DFT results

DD-RSH-CAM predicts that a vacant N site (VN) in Li4Ca2MgSi2N6 (C2/m) (site 8j at 0.18 0.14 0.25) (remark: further charges may be stable) has a charge-state transition level (3+/2+) referenced to the VBM of 0.99 eV, a charge-state transition level (3+/2+) under the CBM of 4.55 eV, a charge-state transition level (2+/+) referenced to the VBM of 1.50 eV, a charge-state transition level (2+/+) under the CBM of 4.04 eV, a charge-state transition level (+/0) referenced to the VBM of 4.28 eV and a charge-state transition level (+/0) under the CBM of 1.27 eV.
DD-RSH-CAM gives an In self-interstitial (In_i) in Sr2In2O5 (C2/m) (remark: further charges may be stable) a charge-state transition level (3+/+) referenced to the VBM of 3.74 eV, a charge-state transition level (3+/+) under the CBM of 0.44 eV, a charge-state transition level (+/0) referenced to the VBM of 4.15 eV and a charge-state transition level (+/0) under the CBM of 0.02 eV.
DD-RSH-CAM gives interstitial H in MgZnO2 (P3m1) a charge-state transition level (+/−) referenced to the VBM of 5.04 eV and a charge-state transition level (+/−) under the CBM of 0.40 eV.
PBE0 gives the Zr-vacancy pair (ZrY–VY) in cubic Y2O3 (remark: the host may rearrange around Zr_Y–v_Y(+2); the host may rearrange around Zr_Y–v_Y(+1)) a charge-state transition level (2+/+) referenced to the VBM of 1.06 eV.
r²SCAN gives the Sc-Si pair (ScZr–SiZr) in baddeleyite (ZrO2) (remark: some electrons of Sc_Zr–Si_Zr(-2) may be the host's own) a charge-state transition level (−/2−) referenced to the VBM of 4.03 eV.
HSE gives Li on Cd's site in Cd5SeS4 (R3m) (site 3a at 0 0 0.4) a charge-state transition level (+/0) referenced to the VBM of 0.10 eV, a charge-state transition level (+/0) under the CBM of 1.62 eV, a charge-state transition level (0/−) referenced to the VBM of 0.14 eV and a charge-state transition level (0/−) under the CBM of 1.57 eV.
HSE gives B on Al's site next to interstitial N in wurtzite AlN (P63mc) a charge-state transition level (3+/2+) referenced to the VBM of 0.38 eV, a charge-state transition level (3+/2+) under the CBM of 5.22 eV, a charge-state transition level (2+/+) referenced to the VBM of 1.27 eV, a charge-state transition level (2+/+) under the CBM of 4.33 eV, a charge-state transition level (+/0) referenced to the VBM of 1.63 eV and a charge-state transition level (+/0) under the CBM of 3.97 eV.
r²SCAN with HSE06 band edges predicts that a vacant S site (VS) in LaCuOS (P4/nmm) (remark: further charges may be stable) has a charge-state transition level (2+/0) referenced to the VBM of 0.68 eV, a charge-state transition level (2+/0) under the CBM of 2.21 eV, a charge-state transition level (0/2−) referenced to the VBM of 2.52 eV and a charge-state transition level (0/2−) under the CBM of 0.37 eV.
HSE gives the P-O pair (P_C–O_i) in 4H-SiC (P63mc) (remark: P_C–O_i(+1) is lower with its parts further apart) a charge-state transition level (+/−) referenced to the VBM of 1.94 eV and a charge-state transition level (+/−) under the CBM of 1.20 eV.
HSE gives the H interstitial (H_i) in stannite Cu2ZnSiS4 (I-42m) a charge-state transition level (+/−) referenced to the VBM of 1.19 eV and a charge-state transition level (+/−) under the CBM of 1.35 eV.
HSE gives an In antisite on the Zn site (InZn) in CuZn3InS5 (P1) (site 1a at 0.0 0.2 0.4) a charge-state transition level (+/0) referenced to the VBM of 2.14 eV and a charge-state transition level (+/0) under the CBM of 0.03 eV.
HSE gives Li on Ca's site in CaSn(BO3)2 (R-3) (remark: further charges may be stable) a charge-state transition level (0/−) referenced to the VBM of 0.85 eV and a charge-state transition level (0/−) under the CBM of 5.03 eV.
HSE gives a N atom occupying a Te lattice site (NTe) in Be2TeSe (I-42d) a charge-state transition level (0/−) referenced to the VBM of 0.10 eV and a charge-state transition level (0/−) under the CBM of 2.86 eV.
r²SCAN+rVV10 with HSE06 band edges gives a Sb atom occupying a Te lattice site (SbTe) in MgMoTeO6 (P21212) (remark: further charges may be stable) a charge-state transition level (+/−) referenced to the VBM of 2.01 eV and a charge-state transition level (+/−) under the CBM of 2.19 eV.
DD-RSH-CAM predicts that an O self-interstitial (O_i) in SrSeO3 (P21/m) has a charge-state transition level (2+/0) referenced to the VBM of 1.62 eV, a charge-state transition level (2+/0) under the CBM of 5.18 eV, a charge-state transition level (0/−) referenced to the VBM of 3.42 eV, a charge-state transition level (0/−) under the CBM of 3.37 eV, a charge-state transition level (−/2−) referenced to the VBM of 4.61 eV and a charge-state transition level (−/2−) under the CBM of 2.19 eV.
HSE gives a vacant In site (VIn) in ScInSe2 (R3m) a charge-state transition level (0/−) referenced to the VBM of 0.00 eV and a charge-state transition level (0/−) under the CBM of 0.40 eV.